Calculated properties

[r²SCAN] Cu (Fm3̄m, #225), (111) cleavage through a layer of substitutional Al on Cu sites, aluminum sheet concentration 9.04/nm², equivalent to 1 in every 2 primitive planar cells, neutral supercell, split at an interlayer distance of 2.06 Å (remark: this method missed its lab check): change in relaxed ideal work of fracture per Al atom (energy at the new surface minus that in the bulk, negative if embrittling) = -0.28 eV, change in relaxed work of separation ΔW_sep/W_sep,0 relative to the pure crystal = -13.1 %